DFT results

Compound; System; Functional; Remark; Result
freestanding (001)-oriented Hf0.5Zr0.5O2 thin film 3 cation layers thick, cut from the ferroelectric orthorhombic Pca2_1 phase; polar axis c, Hf and Zr in alternate planes, with 1 × (F⁻ added on the positive face and O replaced by F on the negative face) per 26 Å² cell; r²SCAN on r²SCAN+rVV10 geometries; "not checked against measurements; the bare film is only metastable"; energy change from the bare film (per pair of charges put on the faces, taking up HF and giving off H2O, negative if favorable) -4.133 eV
substrate-free HfO2 film 5 cation layers thick, cut parallel to the (101) plane of the tetragonal P42/nmc crystal; indexed on a 3.6 × 3.6 × 5.2 Å cell, with 1 HCl taken up on each face per 45 Å² cell; LDA on r²SCAN+rVV10 geometries; "not checked against measurements; the bare film is only metastable"; energy change from the bare film (per HCl taken up, negative if favorable) -2.275 eV